Formula  Symmetry  Case  Functional  Remark  Electronic DOS in a window of about ±0.2 eV centered on the Fermi energy [states/eV per atom]
Mg$_{4}$La$_{2}$AuAg(110) surface  Amm2  6.0 Å film  PBEsol  doubtful  0.861
C14 Mg2Lu  P63/mmc  (10-10) surface, 10.2 Å film  HSE06  -  0.674